Relaxed structures from a DFT study of an N vacancy near the interface of SiO2 on the polar faces of Al0.25Ga0.75N

They can include metastable forms and reference structures, such as a clean host or a free molecule. Learned potentials proposed many of the starting structures, and made any amorphous part.

A reaction's end (Al20Ga59H8N74O73Si33, charge +1), relaxed in r2SCAN:
267
Lattice="11.4786 0 0 -0.4415 11.4701 0 0.8757 -0.6175 24.9292" pbc="T T T"
N 2.279 8.826 0.418
N 8.49 7.158 0.479
N 4.621 11.046 0.571
N 9.403 4.149 0.682
N 6.238 4.885 0.746
N 3.288 5.715 0.722
N 0.152 6.436 0.695
N 5.424 7.913 0.658
N 1.849 0.4 0.829
N 7.231 1.916 0.842
N 1.03 3.385 0.842
N 10.75 9.548 0.836
N 7.809 10.294 0.818
N 10.371 1.118 0.911
N 4.131 2.714 0.921
Ga 4.077 9.258 1.12
Ga 6.837 0.082 1.237
Ga 3.708 0.87 1.181
Ga 10.285 7.698 1.224
Ga 11.152 4.692 1.334
Ga 8.029 5.394 1.251
Ga 1.907 7.019 1.258
Ga 7.222 8.495 1.289
Al 1.042 10.055 1.264
Al 0.586 1.648 1.444
Ga 9.023 2.386 1.393
Ga 2.777 3.974 1.424
Al 5.016 6.163 1.371
Al 9.493 10.844 1.43
Ga 5.907 3.164 1.497
N 6.813 0.077 3.221
N 3.686 0.861 3.196
N 8.034 5.444 3.244
N 10.271 7.717 3.208
N 7.157 8.479 3.247
N 4.095 9.193 3.172
N 1.099 9.978 3.187
N 0.628 1.641 3.312
N 8.99 2.404 3.341
N 11.174 4.688 3.282
N 5.007 6.219 3.278
N 1.971 7.011 3.252
N 9.448 10.793 3.306
N 5.911 3.197 3.412
N 2.807 3.993 3.36
Ga 4.568 11.01 3.487
Ga 1.942 0.319 3.862
Ga 10.334 1.121 3.931
Ga 4.108 2.649 3.942
Ga 1.029 3.433 3.948
Ga 9.398 4.214 3.924
Al 6.319 4.974 3.922
Al 3.261 5.747 3.908
Ga 0.162 6.48 3.874
Ga 8.515 7.218 3.893
Al 5.429 7.984 3.862
Al 2.368 8.756 3.874
Ga 10.78 9.494 3.858
Ga 7.667 10.263 3.893
Ga 7.241 1.875 3.951
H 5.457 1.204 4.765
H 5.29 0.6 5.213
N 1.94 0.334 5.814
N 6.321 4.982 5.82
N 3.236 5.757 5.813
N 0.189 6.461 5.849
N 8.517 7.259 5.849
N 5.402 8.069 5.779
N 2.403 8.747 5.803
N 10.774 9.512 5.809
N 10.334 1.118 5.867
N 7.248 1.864 5.915
N 4.102 2.618 5.903
N 0.998 3.448 5.88
N 9.454 4.235 5.873
N 7.615 10.323 5.864
Al 1.929 6.983 6.427
Ga 3.684 0.782 6.547
Ga 0.629 1.631 6.486
Ga 9.027 2.43 6.477
Ga 5.896 3.193 6.5
Ga 2.783 3.956 6.471
Al 11.194 4.71 6.462
Ga 8.081 5.472 6.525
Ga 5.006 6.258 6.513
Ga 10.303 7.745 6.469
Ga 7.172 8.515 6.511
Al 4.112 9.263 6.487
Ga 1.05 10.032 6.466
Ga 9.456 10.787 6.457
Al 6.92 0.149 6.582
N 11.195 4.68 8.345
N 1.937 6.975 8.324
N 6.779 0.122 8.425
N 0.661 1.583 8.427
N 8.994 2.396 8.393
N 2.817 3.931 8.403
N 10.285 7.781 8.415
N 4.183 9.246 8.386
N 1.073 10.104 8.43
N 9.447 10.775 8.391
N 3.673 0.895 8.482
N 5.873 3.236 8.451
N 8.043 5.453 8.476
N 5.066 6.26 8.504
N 7.139 8.493 8.472
Ga 2.377 8.766 8.947
Ga 10.322 1.11 8.999
Al 4.123 2.693 8.966
Ga 9.431 4.182 9.037
Ga 3.276 5.699 9.049
Ga 0.13 6.475 8.959
Ga 7.685 10.276 9.045
Al 1.955 0.374 9.089
Ga 7.226 1.944 9.063
Ga 1.039 3.4 9.055
Al 6.327 4.964 9.147
Ga 8.525 7.247 9.12
Ga 10.787 9.545 9.101
Ga 4.566 11.053 9.063
Al 5.431 8.016 9.174
N 4.096 2.742 10.797
N 10.312 1.125 10.899
N 9.444 4.113 10.943
N 0.164 6.5 10.88
N 2.37 8.695 10.876
N 7.709 10.299 10.949
N 2.003 0.4 11.028
N 7.265 1.93 11.002
N 1.001 3.317 10.997
N 3.209 5.733 11.031
N 4.545 11.034 11.04
N 6.325 4.942 11.104
N 8.546 7.254 11.058
N 10.841 9.59 11.096
Al 1.882 6.963 11.228
N 5.353 8.089 11.159
Ga 6.807 0.124 11.55
Ga 11.208 4.682 11.539
Ga 3.82 1.019 11.55
Al 0.561 1.549 11.589
Al 9.036 2.38 11.582
Ga 5.826 3.097 11.605
Ga 1.192 10.063 11.62
Ga 9.449 10.841 11.584
Ga 2.756 3.903 11.673
Ga 8.171 5.417 11.678
Ga 7.228 8.545 11.712
Al 3.953 9.347 11.681
Ga 4.982 6.222 11.816
Ga 10.34 7.749 11.762
O 5.065 1.963 13.04
O 2.671 9.777 13.12
O 11.722 0.95 13.201
H 2.804 3.794 13.19
O 6.958 -0.057 13.316
O 9.322 2.133 13.271
O 11.405 5.15 13.275
H 10.545 7.865 13.276
O 8.708 5.257 13.387
O 7.533 8.915 13.478
O 4.994 6.023 13.636
O 9.099 11.035 13.752
Si 10.307 1.084 13.986
Si 7.51 10.41 14.067
Si 10.097 5.24 14.204
O 3.269 7.695 14.574
Si 5.203 2.269 14.655
Si 3.011 9.279 14.686
O 6.386 3.406 14.76
O 4.413 10.028 14.907
Si 4.135 6.362 14.961
O 3.73 2.721 15.147
O 10.16 3.999 15.229
O 10.107 6.554 15.184
O 2.994 5.235 15.254
O 10.632 1.457 15.52
O 5.604 1.011 15.571
O 6.927 10.479 15.586
O 1.155 3.239 15.696
Si 2.689 3.751 15.833
O 1.906 9.541 15.832
O 7.754 5.595 15.884
Si 5.375 10.912 15.866
Si 11.069 2.957 16.032
Si 7.12 4.081 16.057
O 5.032 6.613 16.328
Si 8.949 6.671 16.291
O 8.643 8.27 16.521
O 10.933 9.652 16.643
O 8.127 3.016 16.741
O 5.908 4.289 17.12
Si 0.976 9.385 17.17
O 2.98 3.775 17.4
Si 9.485 9.393 17.351
O 4.867 10.564 17.351
O 10.615 3.071 17.593
O 8.636 10.751 17.63
Si 5.578 5.784 17.653
O 9.461 6.178 17.749
O 1.077 7.92 17.904
Si 9.055 2.972 18.083
O 1.444 10.522 18.249
O 6.909 6.293 18.48
O 4.38 5.651 18.719
Si 3.135 4.61 18.752
Si 5.375 -0.464 18.905
O 8.866 1.593 18.882
Si 8.414 5.784 18.923
O 9.89 8.909 18.85
Si 8.481 0.037 18.959
O 1.825 5.53 18.981
O 4.501 0.889 19.133
O 8.557 4.171 19.072
O 6.907 -0.094 19.158
Si 1.376 7.056 19.27
Si 1.692 -0.369 19.766
O 3.416 3.439 19.82
O 4.457 9.716 19.788
O 2.099 1.185 19.953
O 2.587 7.816 20.022
Si 3.584 1.856 20.079
Si 9.962 9.837 20.188
O 11.201 10.865 20.198
O 8.885 6.502 20.29
O 11.565 6.876 20.257
O 8.666 10.783 20.272
Si 3.268 9.107 20.709
O 2.165 10.286 20.822
Si 10.181 7.118 21.044
O 10.046 8.71 21.326
O 4.311 1.882 21.523
O 5.795 -0.258 22.053
O 3.644 8.659 22.239
Si 5.246 1.147 22.586
O 10.114 6.437 22.553
O 6.153 8.608 23.129
O 5.339 4.149 23.249
O 1.54 7.293 23.216
O 11.486 4.246 23.276
O 2.747 4.684 23.349
O 6.447 1.916 23.369
O 10.176 1.896 23.389
O 8.783 4.098 23.383
O 7.403 6.22 23.374
O 1.544 0.879 23.454
O 4.685 6.583 23.52
Si 2.673 8.369 23.519
Ga 6.027 10.346 23.466
O 8.728 8.298 23.551
O 1.964 9.844 23.645
O 10.349 10.332 23.584
O 7.766 10.881 23.589
O 4.138 0.602 23.739
Ga 7.022 3.707 23.717
Ga 1.181 5.557 23.661
Si 8.962 6.71 23.659
Si 10.209 3.445 23.791
Si 4.198 5.058 23.845
Si 6.157 7.205 23.804
Ga 11.281 0.579 23.851
Si 2.692 -0.076 23.994
Si 8.887 9.823 23.973
H 8.076 1.307 24.745
H 1.937 2.765 24.745
H 11.57 9.024 24.743
H 5.117 2.187 24.84

A reaction's end (Al20Ga59H8N74O73Si33, charge +1), relaxed in r2SCAN:
267
Lattice="11.4786 0 0 -0.4415 11.4701 0 0.8757 -0.6175 24.9292" pbc="T T T"
N 2.273 8.802 0.412
N 8.489 7.145 0.48
N 5.429 7.887 0.646
N 4.618 11.021 0.575
N 9.397 4.126 0.681
N 6.24 4.859 0.735
N 3.287 5.688 0.704
N 0.145 6.417 0.687
N 1.029 3.365 0.846
N 10.743 9.539 0.848
N 7.782 10.297 0.846
N 1.876 0.388 0.862
N 10.374 1.104 0.936
N 7.223 1.872 0.873
N 4.132 2.668 0.951
Ga 4.076 9.231 1.125
Ga 8.027 5.379 1.242
Ga 1.905 6.994 1.239
Ga 10.284 7.685 1.221
Ga 6.789 0.052 1.323
Ga 3.739 0.82 1.27
Ga 11.148 4.672 1.325
Al 5.015 6.138 1.349
Ga 7.215 8.484 1.285
Al 1.043 10.039 1.263
Ga 9.014 2.366 1.402
Ga 2.781 3.949 1.414
Al 9.479 10.831 1.442
Al 0.593 1.629 1.459
Ga 5.91 3.144 1.494
N 4.077 9.122 3.111
N 8.037 5.437 3.238
N 1.955 6.975 3.233
N 10.271 7.709 3.208
N 7.152 8.471 3.248
N 1.098 9.971 3.193
N 6.749 0.061 3.316
N 3.741 0.821 3.292
N 0.637 1.621 3.33
N 11.168 4.667 3.276
N 5.005 6.18 3.256
N 9.431 10.781 3.322
N 8.974 2.385 3.351
N 5.914 3.185 3.411
N 2.808 3.971 3.352
Ga 4.542 10.897 3.716
Al 5.423 7.941 3.821
Al 2.358 8.717 3.835
Ga 1.962 0.309 3.877
Ga 10.329 1.111 3.93
Ga 4.129 2.642 3.938
Ga 1.032 3.422 3.944
Ga 9.392 4.199 3.916
Al 6.326 4.959 3.91
Al 3.258 5.728 3.888
Ga 0.152 6.461 3.861
Ga 8.513 7.213 3.886
Ga 10.778 9.489 3.858
Ga 7.648 10.258 3.918
Ga 7.21 1.862 3.965
H 4.432 10.359 5.32
N 5.436 7.977 5.748
N 2.017 0.346 5.837
N 6.348 4.98 5.81
N 3.232 5.778 5.797
N 0.176 6.454 5.842
N 8.527 7.275 5.846
N 2.365 8.709 5.775
N 10.783 9.532 5.812
N 10.343 1.119 5.871
N 7.251 1.91 5.904
N 4.122 2.74 5.88
N 1.001 3.45 5.881
N 9.459 4.244 5.867
N 7.577 10.347 5.891
H 5.201 0.369 6.395
Al 1.902 6.97 6.414
Al 4.091 9.064 6.404
Ga 0.636 1.632 6.487
Ga 9.037 2.446 6.467
Ga 5.92 3.219 6.503
Ga 2.77 4.008 6.464
Al 11.191 4.711 6.458
Ga 8.095 5.487 6.519
Ga 5.022 6.215 6.501
Ga 10.31 7.758 6.463
Ga 7.172 8.519 6.505
Ga 1.069 10.043 6.465
Ga 9.444 10.792 6.46
Al 6.924 0.235 6.603
Ga 3.665 1.028 6.582
N 11.201 4.692 8.344
N 1.942 6.99 8.313
N 4.195 9.284 8.289
N 6.805 0.141 8.448
N 0.665 1.597 8.428
N 8.998 2.41 8.387
N 2.82 3.95 8.401
N 10.292 7.795 8.411
N 1.082 10.124 8.425
N 9.455 10.787 8.393
N 3.668 0.939 8.498
N 5.878 3.254 8.457
N 8.049 5.467 8.472
N 5.069 6.272 8.495
N 7.146 8.506 8.465
Ga 2.389 8.789 8.916
Ga 10.324 1.123 8.997
Al 4.13 2.731 8.991
Ga 9.436 4.194 9.035
Ga 3.28 5.717 9.046
Ga 0.132 6.489 8.956
Ga 7.693 10.29 9.044
Ga 4.576 11.086 9.037
Al 1.958 0.393 9.094
Ga 7.235 1.965 9.076
Ga 1.042 3.415 9.057
Al 6.335 4.982 9.15
Ga 8.532 7.26 9.114
Al 5.437 8.038 9.144
Ga 10.796 9.557 9.097
N 4.101 2.771 10.816
N 2.387 8.718 10.844
N 10.315 1.141 10.897
N 9.45 4.128 10.941
N 0.172 6.518 10.877
N 7.72 10.311 10.949
N 2.009 0.416 11.031
N 7.27 1.949 11.012
N 1.006 3.332 10.999
N 3.214 5.753 11.026
N 4.548 11.05 11.015
N 6.331 4.961 11.106
N 8.553 7.268 11.053
N 5.354 8.109 11.133
N 10.851 9.604 11.093
Al 1.891 6.988 11.209
Ga 6.813 0.135 11.54
Ga 3.827 1.037 11.549
Ga 11.213 4.7 11.538
Al 0.563 1.562 11.592
Al 9.042 2.396 11.586
Ga 5.833 3.116 11.619
Ga 1.203 10.076 11.612
Ga 9.457 10.855 11.584
Ga 2.755 3.928 11.682
Ga 8.177 5.433 11.676
Ga 7.233 8.559 11.701
Al 3.96 9.364 11.666
Ga 4.986 6.243 11.809
Ga 10.346 7.765 11.761
O 5.065 1.963 13.042
O 2.668 9.769 13.106
O 11.718 0.951 13.198
H 2.798 3.83 13.199
O 6.947 -0.059 13.307
O 9.323 2.141 13.272
O 11.404 5.165 13.273
H 10.545 7.879 13.275
O 8.708 5.264 13.385
O 7.526 8.918 13.471
O 4.991 6.045 13.629
O 9.092 11.043 13.75
Si 10.305 1.088 13.988
Si 7.502 10.412 14.06
Si 10.096 5.248 14.203
O 3.268 7.704 14.588
Si 5.2 2.271 14.658
Si 3.002 9.286 14.684
O 6.382 3.412 14.756
O 4.396 10.051 14.899
Si 4.137 6.37 14.963
O 3.726 2.722 15.142
O 10.161 4.004 15.224
O 10.103 6.561 15.185
O 3.001 5.238 15.253
O 10.633 1.462 15.52
O 5.608 1.019 15.578
O 6.917 10.478 15.578
O 1.154 3.247 15.693
Si 2.689 3.755 15.832
O 1.892 9.55 15.825
O 7.753 5.596 15.881
Si 5.368 10.916 15.866
Si 11.069 2.964 16.03
Si 7.118 4.083 16.055
O 5.035 6.614 16.329
Si 8.945 6.674 16.292
O 8.634 8.271 16.522
O 10.923 9.654 16.644
O 8.126 3.017 16.736
O 5.907 4.289 17.119
Si 0.967 9.39 17.169
O 4.864 10.558 17.349
O 2.981 3.774 17.399
Si 9.476 9.394 17.353
O 10.613 3.077 17.59
O 8.622 10.75 17.628
Si 5.576 5.782 17.655
O 9.458 6.179 17.748
O 1.074 7.924 17.901
Si 9.053 2.973 18.08
O 1.433 10.526 18.249
O 6.907 6.292 18.481
O 4.378 5.647 18.72
Si 3.13 4.608 18.754
Si 5.366 -0.464 18.904
O 8.868 1.592 18.876
Si 8.412 5.784 18.924
O 9.882 8.911 18.852
Si 8.471 0.039 18.957
O 1.819 5.531 18.975
O 4.485 0.888 19.119
O 8.552 4.17 19.068
O 6.896 -0.08 19.154
Si 1.373 7.058 19.267
Si 1.682 -0.372 19.77
O 3.403 3.435 19.822
O 4.448 9.719 19.789
O 2.094 1.18 19.965
O 2.591 7.812 20.016
Si 3.58 1.852 20.079
Si 9.95 9.839 20.191
O 11.189 10.866 20.2
O 8.886 6.499 20.29
O 11.564 6.885 20.257
O 8.653 10.783 20.27
Si 3.263 9.104 20.713
O 2.15 10.274 20.824
Si 10.179 7.121 21.047
O 10.033 8.712 21.33
O 4.326 1.874 21.512
O 5.791 -0.277 22.06
O 3.632 8.653 22.242
Si 5.246 1.132 22.585
O 10.116 6.44 22.554
O 6.151 8.603 23.131
O 5.342 4.134 23.232
O 1.526 7.289 23.214
O 11.48 4.232 23.276
O 2.744 4.681 23.331
O 6.447 1.895 23.376
O 10.183 1.873 23.392
O 8.78 4.071 23.374
O 7.411 6.216 23.358
O 1.55 0.869 23.499
O 4.69 6.567 23.508
Si 2.665 8.359 23.525
Ga 6.025 10.341 23.486
O 8.729 8.298 23.578
O 10.345 10.318 23.624
O 7.764 10.879 23.575
O 4.138 0.604 23.736
Ga 7.02 3.679 23.709
Ga 1.174 5.547 23.651
Si 8.963 6.71 23.661
O 1.968 9.84 23.673
Si 10.205 3.423 23.788
Si 4.2 5.042 23.826
Si 6.161 7.193 23.795
Ga 11.286 0.563 23.875
Si 2.711 -0.081 24.024
Si 8.871 9.827 23.996
H 1.931 2.73 24.749
H 8.064 1.231 24.775
H 11.557 9.023 24.756
H 5.109 2.1 24.866

A reaction's end (Al20Ga59H8N74O73Si33, charge +1), relaxed in HSE06:
267
Lattice="11.4786 0 0 -0.4415 11.4701 0 0.8757 -0.6175 24.9292" pbc="T T T"
N 2.278 8.83 0.415
N 8.493 7.175 0.485
N 4.627 11.055 0.597
N 9.409 4.163 0.691
N 6.242 4.899 0.747
N 3.292 5.723 0.726
N 0.155 6.444 0.705
N 5.432 7.919 0.659
N 1.865 0.407 0.848
N 7.242 1.946 0.834
N 10.757 9.559 0.848
N 7.817 10.301 0.837
N 10.375 1.13 0.927
N 4.139 2.723 0.927
N 1.038 3.392 0.857
Ga 4.072 9.251 1.108
Ga 6.857 0.114 1.216
Ga 3.717 0.886 1.192
Ga 10.29 7.709 1.232
Ga 11.158 4.7 1.341
Ga 8.031 5.409 1.25
Ga 1.91 7.025 1.262
Ga 7.22 8.505 1.297
Al 1.05 10.061 1.273
Ga 9.029 2.403 1.406
Ga 2.786 3.982 1.433
Al 5.019 6.172 1.372
Al 9.501 10.854 1.442
Al 0.593 1.654 1.459
Ga 5.913 3.181 1.498
N 4.078 9.191 3.125
N 6.818 0.129 3.204
N 3.717 0.872 3.232
N 8.036 5.459 3.244
N 10.269 7.725 3.214
N 1.103 9.984 3.194
N 0.64 1.64 3.323
N 11.176 4.691 3.287
N 5.005 6.223 3.279
N 1.968 7.009 3.254
N 7.147 8.498 3.257
N 9.449 10.801 3.316
N 8.987 2.413 3.351
N 5.914 3.211 3.409
N 2.817 3.991 3.365
Ga 4.587 11.016 3.385
Ga 1.959 0.322 3.882
Ga 10.338 1.131 3.933
Ga 7.221 1.89 3.949
Ga 1.036 3.436 3.949
Ga 9.398 4.221 3.924
Al 6.323 4.983 3.921
Al 3.261 5.745 3.911
Ga 0.159 6.482 3.875
Ga 8.509 7.232 3.897
Al 5.413 7.987 3.856
Al 2.372 8.755 3.861
Ga 10.784 9.501 3.863
Ga 7.664 10.293 3.895
Ga 4.135 2.654 3.956
H 5.535 10.05 4.84
H 5.083 10.532 5.286
N 1.985 0.335 5.824
N 6.328 4.981 5.817
N 3.234 5.748 5.815
N 0.18 6.457 5.848
N 5.388 8.038 5.796
N 2.399 8.736 5.799
N 10.777 9.518 5.811
N 10.339 1.119 5.867
N 7.21 1.863 5.892
N 4.13 2.619 5.89
N 1.003 3.443 5.878
N 9.447 4.232 5.87
N 8.512 7.268 5.851
N 7.6 10.344 5.878
Al 1.917 6.962 6.423
Ga 3.821 0.74 6.491
Ga 0.654 1.618 6.477
Ga 9.018 2.422 6.46
Ga 5.894 3.196 6.495
Ga 2.792 3.935 6.461
Al 11.193 4.699 6.456
Ga 8.082 5.476 6.523
Ga 5.008 6.229 6.517
Ga 10.302 7.751 6.468
Ga 7.168 8.521 6.516
Ga 1.057 10.047 6.464
Ga 9.447 10.791 6.455
Al 6.886 0.183 6.596
Al 4.068 9.134 6.558
N 11.192 4.67 8.337
N 1.935 6.966 8.321
N 6.778 0.117 8.436
N 0.659 1.575 8.417
N 8.984 2.388 8.375
N 5.873 3.231 8.446
N 2.818 3.92 8.393
N 10.281 7.776 8.411
N 4.174 9.225 8.413
N 1.071 10.095 8.425
N 9.443 10.769 8.387
N 3.68 0.887 8.46
N 8.04 5.449 8.471
N 5.063 6.248 8.504
N 7.134 8.488 8.473
Ga 0.123 6.464 8.946
Ga 10.319 1.105 8.981
Al 4.121 2.676 8.951
Ga 1.039 3.389 9.041
Ga 9.426 4.172 9.023
Ga 3.276 5.684 9.043
Ga 2.358 8.755 8.957
Ga 7.681 10.274 9.04
Al 1.966 0.372 9.06
Ga 7.222 1.941 9.061
Al 6.325 4.955 9.148
Ga 8.521 7.241 9.115
Ga 10.782 9.542 9.092
Ga 4.558 11.054 9.056
Al 5.434 7.998 9.188
N 4.096 2.731 10.785
N 10.305 1.117 10.879
N 9.439 4.107 10.928
N 0.16 6.489 10.865
N 2.359 8.683 10.878
N 7.706 10.292 10.943
N 2.001 0.388 11.009
N 7.262 1.923 10.994
N 0.996 3.308 10.982
N 3.206 5.725 11.021
N 4.54 11.023 11.032
N 6.32 4.934 11.104
N 8.54 7.245 11.051
N 10.835 9.585 11.086
Al 1.876 6.948 11.211
N 5.35 8.078 11.16
Ga 6.802 0.116 11.538
Ga 3.81 1.006 11.515
Ga 11.202 4.672 11.527
Al 0.554 1.538 11.561
Al 9.035 2.373 11.563
Ga 5.822 3.088 11.597
Ga 1.183 10.057 11.6
Ga 9.445 10.837 11.573
Ga 2.751 3.89 11.655
Ga 8.167 5.408 11.67
Ga 10.338 7.74 11.746
Ga 7.227 8.541 11.706
Al 3.946 9.336 11.676
Ga 4.976 6.213 11.814
O 5.07 1.984 13.037
O 2.687 9.74 13.118
O 11.717 0.928 13.169
O 9.333 2.133 13.248
H 2.8 3.783 13.178
O 6.945 -0.068 13.302
O 11.389 5.152 13.258
H 10.551 7.852 13.264
O 8.705 5.246 13.378
O 7.532 8.919 13.468
O 4.978 6.039 13.635
O 9.087 11.04 13.727
Si 10.31 1.079 13.96
Si 7.502 10.411 14.052
Si 10.09 5.234 14.195
O 3.274 7.692 14.63
Si 5.203 2.27 14.651
Si 3.008 9.272 14.695
O 6.381 3.406 14.779
O 4.394 10.037 14.931
Si 4.136 6.352 14.974
O 3.73 2.713 15.146
O 10.174 3.995 15.22
O 2.997 5.223 15.247
O 10.091 6.546 15.178
O 10.644 1.453 15.489
O 5.605 1.011 15.561
O 6.923 10.48 15.57
O 1.161 3.228 15.695
Si 2.692 3.743 15.831
O 1.88 9.541 15.818
O 7.752 5.579 15.893
Si 5.376 10.916 15.865
Si 11.076 2.946 16.016
Si 7.122 4.067 16.073
O 5.04 6.573 16.339
Si 8.944 6.656 16.293
O 8.636 8.251 16.53
O 10.916 9.64 16.648
O 8.14 3.006 16.741
O 5.927 4.265 17.15
Si 0.963 9.383 17.162
O 2.983 3.778 17.396
Si 9.472 9.378 17.356
O 4.895 10.578 17.36
O 10.623 3.047 17.578
O 8.615 10.728 17.639
Si 5.588 5.758 17.668
O 9.461 6.162 17.745
O 1.079 7.927 17.909
Si 9.069 2.957 18.078
O 1.427 10.529 18.231
O 6.917 6.269 18.495
O 4.388 5.63 18.732
Si 3.134 4.602 18.752
Si 5.382 -0.46 18.914
O 8.88 1.578 18.875
Si 8.425 5.764 18.924
O 9.882 8.901 18.853
Si 8.479 0.028 18.965
O 1.828 5.531 18.975
O 4.501 0.888 19.139
O 8.578 4.153 19.07
O 6.908 -0.083 19.186
Si 1.383 7.055 19.267
Si 1.684 -0.379 19.751
O 3.396 3.426 19.817
O 4.457 9.722 19.793
O 2.1 1.169 19.955
O 2.605 7.803 20.011
Si 3.579 1.848 20.08
Si 9.959 9.832 20.184
O 11.196 10.859 20.187
O 8.905 6.482 20.285
O 11.578 6.882 20.263
O 8.667 10.777 20.275
Si 3.267 9.099 20.701
O 2.149 10.261 20.797
Si 10.188 7.117 21.041
O 10.044 8.706 21.321
O 4.304 1.881 21.524
O 5.803 -0.239 22.075
O 3.63 8.662 22.236
Si 5.242 1.163 22.593
O 10.11 6.453 22.556
O 6.146 8.621 23.148
O 5.349 4.183 23.246
O 1.536 7.306 23.231
O 11.485 4.267 23.288
O 6.432 1.943 23.374
O 10.192 1.914 23.402
O 8.787 4.107 23.398
O 2.756 4.703 23.36
O 7.41 6.238 23.374
O 1.55 0.888 23.491
O 4.689 6.601 23.534
Si 2.67 8.378 23.525
Ga 6.032 10.357 23.477
O 8.208 -0.581 23.632
O 8.725 8.314 23.561
O 10.349 10.346 23.609
Ga 7.023 3.726 23.717
Ga 1.188 5.567 23.67
Si 8.965 6.727 23.664
O 1.977 9.858 23.66
O 4.142 0.614 23.751
Si 10.214 3.46 23.802
Si 6.165 7.213 23.811
Ga 11.285 0.591 23.868
Si 4.206 5.076 23.851
Si 2.701 -0.066 24.015
Si 8.893 9.831 23.997
H 8.096 1.347 24.74
H 5.126 2.187 24.847
H 1.942 2.76 24.762
H 11.576 9.042 24.758
